| Formula | Space group | Functional | Result |
|---|---|---|---|
| tetragonal ordered GaP0.2As0.4Sb0.4 | I-4m2 | DFT (r2SCAN) | lattice constant a 4.113 angstrom; unit-cell parameter c 29.05 angstrom; density ρ 5.223 g cm⁻³; nearest-neighbor distance averaged over all atoms 2.490 angstrom |
| monoclinic K3Ag2AuAs2 | C2/m | DFT (r2SCAN) | lattice constant a 10.55 angstrom; b 5.935 angstrom; unit-cell parameter c 7.978 angstrom; density ρ 5.121 g cm⁻³; nearest-neighbor distance averaged over all atoms 2.884 angstrom; conventional unit cell angle β 118.0 ° |
| monoclinic Li4Ge2S5O | Cm | hybrid DFT (HSE06) | lattice constant a 6.424 angstrom; b 11.52 angstrom; unit-cell parameter c 6.415 angstrom; density ρ 2.671 g cm⁻³; nearest-neighbor distance averaged over all atoms 2.148 angstrom; conventional unit cell angle β 113.8 ° |
| Cu2InAlO4 | P2/m | DFT (PBEsol) | lattice constant a 5.409 angstrom; b 3.060 angstrom; unit-cell parameter c 5.970 angstrom; density ρ 5.881 g cm⁻³; nearest-neighbor distance averaged over all atoms 1.884 angstrom; conventional unit cell angle β 108.0 ° |